First-principles data

Task: estimate the SCAN+rVV10 result for hexagonal PdIr (P-6m2, no. 187).
Answer: theoretical band gap 0.00 eV

Task: estimate the PBEsol result for tetragonal GaKGeS4 (I-4, no. 82).
Answer: theoretical band gap 2.78 eV